DFT results

| Crystal | Space group | Case | Method | Result |
|---|---|---|---|---|
| WMo | R-3m | - | PBE | E_f 0.39 eV atom⁻¹ |
| Li₆CdCl₈ | Fm-3m | - | LDA | E_f -1.86 eV atom⁻¹ |
| LiCdH2 | P4/mmm | - | MACE-MPA-0 (machine-learned potential) | elastic modulus C44 10.75 GPa; νH 0.323; longitudinal wave speed cL in a polycrystal 3.637 km/s; vt (polycrystal) 1.860 km/s; ΘD (elastic) 269.2 K |
| ZrMo2N3 | P6322 | +1.2% biaxial strain in the (11-20) plane | PBE | calculated electronic band gap 0.00 eV |